Within r2SCAN+U, WO(PO$_4$) (space group C2/c, No. 15) is found to have an elastic tensor component C$_{11}$ of 322 GPa, an elastic tensor component C$_{12}$ of 44.3 GPa, an elastic tensor component C$_{13}$ of 123 GPa, an elastic tensor component C$_{22}$ of 56.5 GPa, an elastic tensor component C$_{23}$ of 16.6 GPa and an elastic tensor component C$_{33}$ of 265 GPa.